Calculated properties

ordered Zr₀.₅Ti₀.₅O₂ in I4₁/a, #88
functional: SevenNet-0 (machine-learned potential)
remark: doubtful: the cell and its end members may not have kept one structure
ΔE_mix vs. P42/nmc ZrO₂ and P42/nmc TiO₂: -61.91 meV atom⁻¹

Zr3TiO8 in I-42m
functional: DFT-PBE
remark: doubtful: it includes the strain energy of another functional's geometry
ΔE_mix vs. P42/nmc ZrO₂ and P42/nmc TiO₂: -30.35 meV atom⁻¹

ZrTi3O8 in I-42m
functional: DFT (r2SCAN)
remark: doubtful: the cell and its end members may not have kept one structure
ΔE_mix vs. P42/nmc ZrO₂ and P42/nmc TiO₂: -5.288 meV atom⁻¹